rhombohedral BaSrScNbO6 in R3, no. 146 by HSE06 -> formation energy per atom -3.29 eV atom⁻¹
tetragonal Ti2MnIr2PdAl2 in P-4m2, no. 115 by WC (remark: doubtful: it includes the strain energy of another functional's geometry) -> formation energy per atom -0.83 eV atom⁻¹
trigonal MnWS2Se2 in P-3m1, no. 164 by PET-OMat-S (machine-learned potential) (remark: doubtful: it includes the strain energy of another functional's geometry) -> formation energy per atom -0.45 eV atom⁻¹
Fe2Pd6CuAg in Cm by r²SCAN -> formation energy per atom -0.10 eV atom⁻¹
tetragonal Al5As4Sb in I-4, no. 82 by PET-MAD-S 1.6 (machine-learned potential) -> formation energy per atom -0.53 eV atom⁻¹
tetragonal SrMg2Ag2 in I4/mmm, no. 139 by MS-PBEl -> formation energy per atom -0.27 eV atom⁻¹
monoclinic Be2Si2P3Sb in C2, no. 5 by SCAN+rVV10 -> formation energy per atom -0.28 eV atom⁻¹
orthorhombic Ti3SnN in Cmcm, no. 63 by PBEsol -> formation energy per atom -1.12 eV atom⁻¹
orthorhombic LaYMnRh2 in Pmmn, no. 59 by optPBE-vdW (remark: doubtful: it includes the strain energy of another functional's geometry) -> formation energy per atom -0.57 eV atom⁻¹
orthorhombic VFePd4 in Cmmm, no. 65 by LDA (remark: doubtful: it includes the strain energy of another functional's geometry) -> formation energy per atom -0.19 eV atom⁻¹
cubic Pu4BiN3 in Pm-3m, no. 221 by rVV10 -> formation energy per atom -0.35 eV atom⁻¹
tetragonal SrCaPd8Sn4 in I422, no. 97 by r²SCAN -> formation energy per atom -0.68 eV atom⁻¹